1. monoclinic (P21/c) Hf0.5Zr0.5O2 with Cr on 12.5% of the cation sites and compensating vacancies on 3.12% of the O sites, stress-free, one quasi-random Hf14Zr14Cr4O62 cell: r2SCAN+rVV10 mean Born charge of chromium 3.31 e, mean Born charge of hafnium 5.17 e, mean Born charge of zirconium 5.23 e, mean Born charge of oxygen -2.56 e
2. O-deficient, Cr-doped monoclinic Hf₀.₅Zr₀.₅O₂ (P21/c), 18.8% of cation sites holding Cr and 4.69% of O sites empty for charge neutrality, stress-free, one quasi-random Hf13Zr13Cr6O61 cell: r2SCAN+rVV10 (remark: the atoms moved further after the cell was relaxed, which leaves some stress) mean Born charge of chromium 3.32 e, mean Born charge of hafnium 5.17 e, mean Born charge of zirconium 5.23 e, mean Born charge of oxygen -2.54 e
3. P42/nmc tetragonal HfO₂, Cr on 12.5% of cation sites, compensating O vacancies on 3.12% of O sites, stress-free, one quasi-random Hf28Cr4O62 cell: r2SCAN+rVV10 (remark: the tetragonal cell is distorted, and is tetragonal only on average) mean Born charge of chromium 3.34 e, mean Born charge of hafnium 5.19 e, mean Born charge of oxygen -2.56 e
4. polar orthorhombic ZrO₂ (space group 29) with cation-site Cr at 18.8% and compensating O vacancies on 4.69% of the O sublattice, stress-free, one quasi-random Zr26Cr6O61 cell: r2SCAN+rVV10 (remark: the polar phase is strongly distorted) mean Born charge of chromium 3.35 e, mean Born charge of zirconium 5.32 e, mean Born charge of oxygen -2.60 e